Calculated properties

Within HSE06 on r²SCAN geometries, an In atom (bonded to 6 O; 3.82 Å from the defect) at interstitial H (charge +1; as a hydroxyl; nearest metals In at 2.5 Å, In at 2.7 Å, Ga at 2.7 Å, In at 2.7 Å and In at 2.9 Å) in amorphous indium-gallium oxide (2:1 In:Ga) (remark: such values missed their lab check, which had only other elements; a learned potential made the glass) is found to have an indium-115 quadrupolar coupling C_Q of 149 MHz.